DFT results

one additional O atom incorporated in an amorphous Ru70Ta30 matrix, in one cell, at the highest saddle of the easiest endless path, with nearby atoms Ta 1.96, Ta 1.97, Ru 2.12 Å away
functional: r2SCAN meta-GGA
remark: a learned potential made the glass
imaginary vibrational frequency of O in the fixed host (lowest of three modes): 165 cm⁻¹
vibrational frequency of O in the fixed host (middle of three modes): 306 cm⁻¹
vibrational frequency of O in the fixed host (highest of three modes): 725 cm⁻¹